First-principles data

We ran r2SCAN on rhombohedral ScHf<sub>2</sub>Fe<sub>9</sub> (No. 166) (+1.5% isotropic strain within the (0001) plane) and found that its density of states within about 0.4 eV of the Fermi energy is 0.541 states/eV per atom, its spin polarization around the Fermi energy is -15.42 % and its maximum local spin moment is 2.502 μB.
We ran rSCAN on Nb3TaMo4 (P4/mmm) and found that its density of states within about 0.2 eV of the Fermi energy is 0.624 states/eV per atom.
When Eu2NiCuAs2 (P-6m2) is calculated with HSE06, the volume per atom is 21.4 Å³ per atom.
We ran rev-vdW-DF2 on BiBr2I (C2/m) and found that its volume per atom is 38.5 Å³ per atom.
When HfPdPtAl (F-43m) is calculated with PBEsol, the density of states within about 0.2 eV of the Fermi energy is 0.536 states/eV per atom and the Fermi-surface average of v<sub>F</sub> is 5.081 10⁵ m/s.
We ran rev-vdW-DF2 on LiGaSe2 (Pccm) and found that its energy relative to the Ibam ordering is 23.57 meV per atom.
We ran r2SCAN+D3(BJ) on monoclinic C<sub>2</sub>ZnN<sub>2</sub>Se<sub>2</sub> (No. 12) (under 0.5 GPa) and found that its volume per atom is 18.1 Å³ per atom.
We ran r2SCAN on orthorhombic ordered LaRhSi<sub>0.5</sub>Ge<sub>0.5</sub>N (No. 74) (under 5 GPa) and found that its volume per atom is 16.4 Å³ per atom.
We ran rev-vdW-DF2 on Pt3Se4 (R-3m) and found that its volume per atom is 20.1 Å³ per atom.
We ran LDA on cubic VGe (No. 198) and found that its density of states within about 0.2 eV of the Fermi energy is 0.528 states/eV per atom.
We ran HISS on orthorhombic ScGe<sub>2</sub> (No. 63) (-2.4% biaxial strain parallel to (001), zero out-of-plane strain) and found that its density of states within about 0.2 eV of the Fermi energy is 0.271 states/eV per atom, its energy relative to the unstrained structure is 13.70 meV per atom and its mean in-plane normal stress in the tension-positive convention is -5.435 GPa.
When monoclinic CrFe<sub>2</sub>S<sub>4</sub> (No. 8) is calculated with vdW-DF-C09 (remark: doubtful: the result may owe much to the strain of another method's geometry), the spin polarization around the Fermi energy is -50.27 % and the maximum local spin moment is 2.653 μB.